Task: estimate the HISS result for Mg replacing Ga paired with a Ga-site vacancy in alpha-GaN (total spin moment of 2 μB in the -2 charge state and 1 μB in the -3 charge state) (remark: the pair isn't bound at some charges; such values missed their lab check).
Answer: vertical emission energy for radiative electron capture at charge state -2 0.68 eV, Franck-Condon photoionization energy for electron release from charge -3 2.14 eV, vertical transition energy for radiative hole capture, initial charge state -3 1.92 eV and vertical photoionisation energy for hole release from charge state -2 3.38 eV

Task: estimate the HSE06-D3//r2SCAN+rVV10 result for MoO₂Cl₂ adsorbed on hydroxylated monoclinic ZrO₂(001) with 7.5 × 10¹⁴ bridging OH per cm² (non-dissociative adsorption, θ = 0.93 nm⁻²) (remark: not checked against measurements; partly dissociated, with a bond stretched by over 18%; distant slab atoms move, so it may depend on the cell's size).
Answer: adsorption energy (negative if bound) -2.10 eV

Task: estimate the harmonic transition-state theory on optB88-vdW//rev-vdW-DF2 result for the loss of one H atom from adsorbed CHCHCCHO to the Rh(100) surface, leaving CHCHCCO* and H* (remark: the same calculation in rev-vdW-DF2 missed its lab check on barriers).
Answer: log10(k1/s⁻¹), forward step, T = 200 °C 6.5, log10(k1/s⁻¹), forward step, T = 300 °C 7.7, log10(k1/s⁻¹), forward step, T = 400 °C 8.6 and log10 of the reverse rate constant in s⁻¹ at 300 °C, per site at unit coverages 7.2

Q: What does r2SCAN+rVV10 with HSE06 band edges give for Mn replacing In in ordered In₀.₇₅Al₀.₂₅As (space group P4̄3m) (ordered phase of the alloy) (remark: this method missed its lab check)?
A: The highest stable charge state is 0.00 e and the lowest value of q among the stable charge states is -1 e.